[GGA-PBEsol] Au2PtIn (I4/mmm): bulk modulus = 166 GPa
[GGA-PBEsol] NaYIn2Br6 (R3): static permittivity = 12
[HISS] MgRh2NiC (P4/mmm), -0.8% biaxial strain in the (110) plane: volume = 12 Å³ per atom
[PET-MAD-S 1.6 (machine-learned potential)] Sc4Zn3Al (R-3m): shear modulus (Hill average) = 44.12 GPa, Young's modulus (Hill average) = 109.9 GPa, elastic constant C11 = 145.6 GPa, elastic constant C12 = 43.55 GPa, elastic constant C13 = 27.39 GPa, elastic constant C33 = 160.2 GPa